Crystal & Symmetry & Case & Method & Remark & Result & experiment \\
\hline
SnSi5Ge5C & #6 & - & PBEsol & doubtful: it includes the strain energy of another functional's geometry & alloy formation enthalpy from the Pm parent compounds SnSi5Ge6 and SnSi5C6 164.8 meV atom⁻¹ & - \\
NaI & - & (110)-oriented film, about 11 Å thick, with Li for the outermost Na & PBEsol+D3(BJ) & - & CBM depth below vacuum 2.58 eV & - \\
GaAlO3 & Cc & - & r2SCAN & - & unit-cell edge length a 9.835 angstrom; cell length b 5.595 angstrom; c lattice constant 5.001 angstrom; D_calc 3.493 g/cm³; average nearest-neighbor distance ⟨dNN⟩ 1.739 angstrom; angle between the a and c axes of the conventional cell 90.89 deg & - \\
K2NiF4-type Ba2ZrO4 & - & (001) surface, 13.4 Å film & vdW-DF-cx & - & IP 3.29 eV & - \\
Cu3Sn & #194 & (0001) surface, 8.4 Å film & revPBE+D3(BJ) & - & work function φ 4.49 eV & - \\
AlB2N3 & #38 & - & rev-vdW-DF2 & - & V/N 10.0 Å³/atom & - \\
YB6 & #221 & neutral vacant B site, 28-atom cell, Y-rich & LAK & doubtful: it includes the strain energy of another functional's geometry & E_form 2.48 eV & - \\
rock-salt BaS & - & (110) surface, 13.7 Å film & PET-MAD-S 1.6 (machine-learned potential) & - & γ_surf 0.75 J/m^2 & - \\
Ge4S2SeTe & #8 & - & SCAN & - & theoretical bandgap energy 0.88 eV & - \\
ZrSnS4 & #10 & 2D sheet, 2 layers & rev-vdW-DF2 & - & CBM depth below vacuum 6.55 eV & - \\
Bi2Sb2Se3Te3 & #8 & - & HSE06@PBE & - & theoretical minimum direct band gap 0.255 eV & - \\
Ca2CuO3 & - & (001)-oriented film, about 12 Å thick, with Mg for the outermost Ca & PBEsol & - & average nearest-neighbor distance ⟨dNN⟩ 2.017 angstrom; thickness d from the bottommost to the topmost atom 9.809 angstrom; substituent–host nearest-neighbor distance in the film 2.205 angstrom & - \\
FeB-type TiSi & Pnma & (100) surface, 13.1 Å film & PBE & - & γ_surf 2.31 J/m^2 & - \\
NaAgTiWO6 & R3 & - & CHGNet 0.3.0 (machine-learned potential) & - & V/N 11.9 Å³/atom & - \\
PtSn4 & #68 & (110) surface, 5.6 Å film & PET-OMat-S (machine-learned potential) & - & γ_surf 0.46 J/m^2 & - \\
Ba2CaHf2ZrO9 & #38 & - & r2SCAN & doubtful: it includes the strain energy of another functional's geometry & alloy formation enthalpy from the Amm2 parent compounds Ba2CaHf3O9 and Ba2CaZr3O9 0.962 meV atom⁻¹ & - \\
alumotantite (AlTaO4) & - & - & r2SCAN & - & theoretical minimum direct band gap 3.961 eV & - \\
HfZr3O8 & #121 & Y dopant on a Zr site (site 2 of 2), 16.7% Y & PBE0 & doubtful: the moment doesn't fit the electron count, so bands are partly filled on this k-mesh & theoretical largest eigenvalue gap in the neighborhood of the Fermi level 5.431 eV; theoretical E_gap (HOMO-LUMO) 0.000 eV; M_tot per cell 0.749 μ_B; largest atomic spin magnetic moment 0.103 μ_B & - \\
ZrO2 & #137 & (101) surface, 5.9 Å film & HSE06 & - & CBM depth below vacuum 2.38 eV & ZrO2 (phase not stated): electron affinity = 2.07 eV \\
In2GaAs2Sb & #156 & - & PBE+D3(BJ) & - & average DOS within approximately ±0.4 eV of the Fermi level 0.091 states/eV per atom & - \\
Al4AsP3 & P-43m & - & PBEsol+D3(BJ) & - & birefringence Δn (ne − no) 0.000 & - \\
Bi2Te3 & #166 & 2D sheet, 1 layer & PBE & - & CBM depth below vacuum 4.31 eV & Bi2Te3 (R-3m): electron affinity = 5.2 eV \\
NiAsP & #29 & (010) surface, 11.1 Å film & LDA & - & work function φ 4.77 eV & - \\
W2Mo & Fmmm & - & SevenNet-0 (machine-learned potential) & - & V/N 16.1 Å³/atom & - \\